First-principles data

1. hexagonal gallium mononitride, vacancy-H pair (V_N–Hᵢ), q = 0: r2SCAN meta-GGA (remark: such values missed their lab check, which had only other elements) initial-state Ga 2p binding-energy shift from the perfect crystal (mean over 2 atoms 1.8 Å from the defect's centre) 0.52 eV, initial-state Ga 2p binding-energy shift from the perfect crystal (mean over 2 atoms 2.2 Å from the defect's centre) 0.01 eV, initial-state Ga 2p binding-energy shift from the perfect crystal (one atom 2.9 Å from the defect's centre) 0.06 eV, initial-state Ga 2p binding-energy shift from the perfect crystal (one atom 3.2 Å from the defect's centre) 0.05 eV, initial-state Ga 2p binding-energy shift from the perfect crystal (one atom 5.5 Å from the defect's centre) -0.14 eV
2. beta-gallium sesquioxide, N-Si pair (N_O–Si_Ga), charge 0, O position with CN 4 and d(O–Ga) = 1.87–2.07 Å, plus Ga position with CN 4 and d(Ga–O) = 1.84–1.87 Å: r2SCAN meta-GGA (remark: such values missed their lab check, which had only other elements) initial-state Ga 2p binding-energy shift from the perfect crystal (one atom 2.5 Å from the defect's centre) -0.29 eV, initial-state Ga 2p binding-energy shift from the perfect crystal (mean over 2 atoms 2.6 Å from the defect's centre) -0.29 eV, initial-state Ga 2p binding-energy shift from the perfect crystal (one atom 3.1 Å from the defect's centre) 0.23 eV
3. ZB gallium monoarsenide, N-H pair (N_As–Hᵢ), q = +1: r2SCAN meta-GGA (remark: such values missed their lab check, which had only other elements; one k-point can split like atoms by about 0.3 eV) initial-state Ga 2p binding-energy shift from the perfect crystal (mean over 3 atoms 2.2 Å from the defect's centre) 0.60 eV, initial-state Ga 2p binding-energy shift from the perfect crystal (one atom 3.0 Å from the defect's centre) 0.85 eV, initial-state Ga 2p binding-energy shift from the perfect crystal (one atom 4.7 Å from the defect's centre) 0.25 eV
4. indium gallium zinc oxide (P2/m), Ga-on-Zn antisite defect, net charge +1, row-wise ordering of Ga and Zn atoms: r2SCAN meta-GGA (remark: such values missed their lab check, which had only other elements) initial-state Ga 2p binding-energy shift from the perfect crystal (one atom 0.0 Å from the defect's centre) 0.63 eV, initial-state Ga 2p binding-energy shift from the perfect crystal (one atom 3.2 Å from the defect's centre) 0.52 eV, initial-state Ga 2p binding-energy shift from the perfect crystal (mean over 4 atoms 3.3 Å from the defect's centre, the lower in value of 2 sorts there) 0.40 eV, initial-state Ga 2p binding-energy shift from the perfect crystal (one atom 3.3 Å from the defect's centre, the higher in value of 2 sorts there) 0.51 eV, initial-state Zn 2p binding-energy shift from the perfect crystal (mean over 2 atoms 3.3 Å from the defect's centre, the lower in value of 2 sorts there) 0.35 eV, initial-state Zn 2p binding-energy shift from the perfect crystal (one atom 3.3 Å from the defect's centre, the higher in value of 2 sorts there) 0.47 eV
5. zinc-blende GaP (F-43m), P on Ga's site, charge 0: r2SCAN meta-GGA (remark: such values missed their lab check, which had only other elements) initial-state Ga 2p binding-energy shift from the perfect crystal (mean over 3 atoms 4.3 Å from the defect's centre) -0.29 eV
6. CuAu-type InGaAs₂, C-C pair (C_As–C_As), q = +2, mostly random alloy modeled by alternating In/Ga (001) layers: r2SCAN meta-GGA (remark: such values missed their lab check, which had only other elements; one k-point can split like atoms by about 0.3 eV) initial-state Ga 2p binding-energy shift from the perfect crystal (one atom 5.7 Å from the defect's centre) 0.82 eV